Calculated properties

formula  symmetry  case  functional  calculated widest gap near the Fermi level [eV]  calculated gap between filled and empty levels [eV]
Al4N3P  Pm  neutral P-on-Al antisite (site 2 of 4), 32-atom cell  DFT-PBEsol  0.916  0.916